DFT results

At the HSE06 hybrid DFT level, interstitial O in alpha-arsenic triselenide (remark: the guest may have taken a host atom's site) shows a nearest-neighbour O–As distance, charge state +2 of 1.80 angstrom.